Simulation summary

* rhombohedral BaMgPd2 in R-3m, rhombohedral: MACE-MPA-0 (machine-learned potential) minimum optical phonon frequency ω_min at the Γ point (imaginary modes negative) 53.19 cm⁻¹
* cubic CaLiScIn in F-43m, cubic: PET-OMAD-S (machine-learned potential) (remark: without LO-TO splitting) highest-frequency Γ mode without LO–TO splitting 266 cm⁻¹